Zn2Pb2PBi2Sb [P1] | PET-OMat-S (machine-learned potential) | modulus of rigidity (Hill average) 13.85 GPa | Young's modulus E in the Hill approximation 36.85 GPa | highest Γ-point phonon frequency of the simulation cell 314.2 cm-1 | Poisson's ratio from the Hill-averaged bulk and shear moduli 0.330 | polycrystalline P-wave velocity 2.789 km s⁻¹ | isotropic aggregate V_S 1.404 km s⁻¹
Ni₂PtCoIr₄ [No. 115], 1 + 1 superlattice | PET-OMat-S (machine-learned potential) | modulus of rigidity (Hill average) 127.7 GPa | Young's modulus E in the Hill approximation 329.5 GPa | Poisson's ratio from the Hill-averaged bulk and shear moduli 0.291 | polycrystalline P-wave velocity 4.934 km s⁻¹ | isotropic aggregate V_S 2.680 km s⁻¹ | Debye temperature Θ_D from the average sound velocity 375.6 K
Au2InSn [P-6m2], 1 + 1 superlattice | PET-OMAD-S (machine-learned potential) | modulus of rigidity (Hill average) 22.22 GPa | Young's modulus E in the Hill approximation 61.35 GPa | highest Γ-point phonon frequency of the simulation cell 159.4 cm-1 | Poisson's ratio from the Hill-averaged bulk and shear moduli 0.380 | polycrystalline P-wave velocity 3.122 km s⁻¹ | isotropic aggregate V_S 1.372 km s⁻¹
Zr₄C₃S [No. 65] | SevenNet-0 (machine-learned potential) | modulus of rigidity (Hill average) 121.1 GPa | Young's modulus E in the Hill approximation 306.7 GPa | highest Γ-point phonon frequency of the simulation cell 563.2 cm-1 | Poisson's ratio from the Hill-averaged bulk and shear moduli 0.267 | polycrystalline P-wave velocity 7.766 km s⁻¹ | isotropic aggregate V_S 4.380 km s⁻¹
zinc-blende cadmium(II) selenide [No. 216] | DFT-PBEsol | modulus of rigidity (Hill average) 15.29 GPa | Young's modulus E in the Hill approximation 41.81 GPa | elastic stiffness constant C11 63.99 GPa | elastic stiffness constant C12 46.78 GPa | elastic stiffness constant C44 22.45 GPa | Poisson's ratio from the Hill-averaged bulk and shear moduli 0.367 [measured: CdSe (F-43m): Young's modulus 53 GPa (film, on GaSb (211)B substrate, nanoindentation); CdSe (P63mc): shear modulus 15.3 GPa, Poisson's ratio 0.37]
ordered Ba₀.₅Sr₀.₅O [No. 187], 3 + 3 superlattice | DFT (r2SCAN) | modulus of rigidity (Hill average) 37.68 GPa | Young's modulus E in the Hill approximation 97.96 GPa | Poisson's ratio from the Hill-averaged bulk and shear moduli 0.300 | polycrystalline P-wave velocity 4.807 km s⁻¹ | isotropic aggregate V_S 2.571 km s⁻¹ | Debye temperature Θ_D from the average sound velocity 322.0 K
GaCdNiCo₂CuFe₂ [No. 115], 2 + 2 superlattice | SevenNet-l3i5 (machine-learned potential) | modulus of rigidity (Hill average) 41.73 GPa | Young's modulus E in the Hill approximation 114.2 GPa | elastic stiffness constant C11 181.8 GPa | elastic stiffness constant C12 107.4 GPa | elastic stiffness constant C13 138.9 GPa | elastic stiffness constant C33 174.9 GPa
Ga₂InP₂Sb [No. 44] | PET-MAD-S 1.6 (machine-learned potential) | modulus of rigidity (Hill average) 34.21 GPa | Young's modulus E in the Hill approximation 86.71 GPa | highest Γ-point phonon frequency of the simulation cell 356.3 cm-1 | Poisson's ratio from the Hill-averaged bulk and shear moduli 0.267 | Vickers hardness predicted by an empirical model 5.165 GPa | polycrystalline P-wave velocity 4.661 km s⁻¹
ZnMgSrBaN [No. 25], 2 + 2 superlattice | PET-MAD-S 1.6 (machine-learned potential) | modulus of rigidity (Hill average) 25.31 GPa | Young's modulus E in the Hill approximation 62.74 GPa | Poisson's ratio from the Hill-averaged bulk and shear moduli 0.240 | polycrystalline P-wave velocity 4.186 km s⁻¹ | isotropic aggregate V_S 2.450 km s⁻¹ | Debye temperature Θ_D from the average sound velocity 273.4 K
AgCuPd₄Fe₂ [No. 123], 1 + 1 superlattice | MACE-MPA-0 (machine-learned potential) | modulus of rigidity (Hill average) 51.72 GPa | Young's modulus E in the Hill approximation 138.5 GPa | elastic stiffness constant C11 221.7 GPa | elastic stiffness constant C12 73.87 GPa | elastic stiffness constant C13 129.2 GPa | elastic stiffness constant C33 181.7 GPa
Co₂Mn₂TiZr [No. 115], 2 + 2 superlattice | PET-OMat-S (machine-learned potential) | modulus of rigidity (Hill average) 59.99 GPa | Young's modulus E in the Hill approximation 158.2 GPa | Poisson's ratio from the Hill-averaged bulk and shear moduli 0.318 | polycrystalline P-wave velocity 5.457 km s⁻¹ | isotropic aggregate V_S 2.818 km s⁻¹ | Debye temperature Θ_D from the average sound velocity 395.1 K
Nb₂Ta₂C₃ [No. 166], 2 + 2 superlattice | PET-OMat-S (machine-learned potential) | modulus of rigidity (Hill average) 134.8 GPa | Young's modulus E in the Hill approximation 344.3 GPa | elastic stiffness constant C11 485.7 GPa | elastic stiffness constant C12 138.7 GPa | elastic stiffness constant C13 152.6 GPa | elastic stiffness constant C33 455.5 GPa
Li2YAg [F-43m] | PET-OMAD-S (machine-learned potential) | modulus of rigidity (Hill average) 5.40 GPa | Young's modulus E in the Hill approximation 15.50 GPa | elastic stiffness constant C11 43.53 GPa | elastic stiffness constant C12 37.91 GPa | elastic stiffness constant C44 8.36 GPa | highest Γ-point phonon frequency of the simulation cell 328.2 cm-1
SnHgSrBa [No. 123], 1 + 1 superlattice | PET-MAD-S 1.6 (machine-learned potential) | modulus of rigidity (Hill average) 27.80 GPa | Young's modulus E in the Hill approximation 66.50 GPa | elastic stiffness constant C11 80.43 GPa | elastic stiffness constant C12 14.54 GPa | elastic stiffness constant C13 15.63 GPa | elastic stiffness constant C33 75.75 GPa
Cd₂Zn₂SeTe₃ [No. 160], 2 + 2 superlattice | Stillinger-Weber (force field) | modulus of rigidity (Hill average) 22.94 GPa | Young's modulus E in the Hill approximation 59.78 GPa | elastic stiffness constant C11 83.27 GPa | elastic stiffness constant C12 35.10 GPa | elastic stiffness constant C13 32.95 GPa | elastic stiffness constant C33 87.02 GPa
K₂RbCs₃As₂ [No. 156] | PET-OMAD-S (machine-learned potential) | modulus of rigidity (Hill average) 6.85 GPa | Young's modulus E in the Hill approximation 17.21 GPa | elastic stiffness constant C11 22.21 GPa | elastic stiffness constant C12 8.22 GPa | elastic stiffness constant C13 5.67 GPa | elastic stiffness constant C33 22.53 GPa